DFT results

Within DFT (PBEsol), the (210) La3MgN surface in Pm-3m is found to have a surface formation energy of 0.96 J/m².
Within DFT (PBEsol), the (031) Er6CoTe2 surface in Amm2 (spin polarization neglected) is found to have a surface formation energy of 0.96 J/m².
The (12-31) surface of CdSbAs in P3m1 was studied in r2SCAN+rVV10 (remark: perhaps lowered by a distortion), where its surface formation energy equals 0.50 J/m².
The (102) surface of KCd2Ge2 in I4/mmm was studied in r2SCAN meta-GGA, where its surface formation energy equals 0.58 J/m².
The (20-21) surface of Lu8Y7ScO24 in P-3m1 was studied in r2SCAN meta-GGA, where its surface formation energy equals 1.46 J/m².
the (010) ordered PbZr0.8Ti0.2O3 surface in Cm was studied in r2SCAN meta-GGA, where its surface formation energy equals 1.16 J/m².
The (103) surface of CdIn2GeN4 in I-42m was studied in r2SCAN meta-GGA, where its surface formation energy equals 1.56 J/m².
Within r2SCAN meta-GGA, the (100) PbIn2S4 surface in Pnma is found to have a surface formation energy of 0.39 J/m².
Within r2SCAN+rVV10, the (10-14) Ba3NiO4 surface in R-3c is found to have a surface formation energy of 0.84 J/m².
Within r2SCAN meta-GGA, the (201) surface of FeSi-type RuSi in P213 is found to have a surface formation energy of 2.33 J/m².
Within r2SCAN+D4, the (20-1) Sb2TeS6 surface in C2/m is found to have a surface formation energy of 0.13 J/m².
the (0001) Y7MnIn8Te16 surface in R-3m was studied in r2SCAN meta-GGA, where its surface formation energy equals 0.16 J/m².